DFT results

AlYO2S (P4mm), (001)-plane biaxial strain: -3.6% | LDA | cell volume per atom: 13.3 Å³ per atom
PbAlAgTe4 (I-4) | r²SCAN | cell volume per atom: 34.9 Å³ per atom
Lu2S3 (Pnma), -2% uniaxial strain along [001] | PET-OMat-S (machine-learned potential) | cell volume per atom: 20.2 Å³ per atom
Al2In3P5 (C2/m), (001)-plane biaxial strain: +2.4% | r²SCAN | cell volume per atom: 19.4 Å³ per atom